DFT results

Compound	Space group	Method	Remark	Highest optical phonon frequency at Γ [cm^-1]
MnSb2	Pa-3, #205	PBEsol	without LO-TO splitting	223
Y3CuO6	P-1, #2	SevenNet-l3i5 (machine-learned potential)	without LO-TO splitting	605
Ba4MgIn	P4/mmm	PBEsol	without LO-TO splitting	164
TiP2O6F2	P-3	rVV10	without LO-TO splitting	1082
Ir4Zn5	I4/mmm, #139	PET-OMat-S (machine-learned potential)	without LO-TO splitting	207
Ti3FeRh2	P4/mmm, #123	MACE-MPA-0 (machine-learned potential)	without LO-TO splitting	286
TaCoCuAl	P4mm, #99	PBEsol	without LO-TO splitting	326
Ti3AuAl2	Cmmm, #65	PBEsol	without LO-TO splitting	328